Simulation summary

r²SCAN+rVV10 gives Sr3Ag4Sb4 (space group Immm) a mean Sr Bader volume of 19.8 Å3, a mean Ag Bader volume of 22.3 Å3 and a mean Sb Bader volume of 34.2 Å3. r²SCAN predicts that RhMg$_{2}$Sc (space group No. 63) has a mean Sc Bader volume of 13.9 Å3, a mean Mg Bader volume of 9.8 Å3 and a mean Rh Bader volume of 45.0 Å3.